compound & symmetry & theory & electron complexity factor (HSE06) & me* (HSE06, lightest direction) [m0] & me* (HSE06, heaviest direction) [m0] & minimum vertical separation between the two lowest conduction bands near the CBM (HSE06) [eV] & assured n-type complexity factor calculated with the HSE06 hybrid functional & assured electron density-of-states effective mass (HSE06) [m0] \\
\hline
Be2 Ga1 N4 P1 & Pmn2₁, No. 31 & HSE & 1.1 & 0.26 & 0.63 & 0.64 & 1.1 & 0.41 \\